First-principles data

LAK on r2SCAN geometries predicts that an H atom (neighbours Ga at 1.59 Å (which has 3 O), Ga at 1.82 Å (4 O); nearest O at 2.44 and 2.50 Å; H at 2.21 Å) at an O vacancy holding two H (charge 0; as two H on metals; the missing O was bonded to 1 In and 2 Ga; nearest metals Ga at 2.0 Å, Ga at 2.0 Å, In at 2.4 Å, Zn at 2.9 Å and Zn at 3.0 Å) in InGaZnO<sub>4</sub> (amorphous) (remark: such values missed their lab check, which had only other elements; a learned potential made the glass) has a quadrupole coupling C_Q of ²H of 0.094 MHz and a field-gradient asymmetry η of 0.13.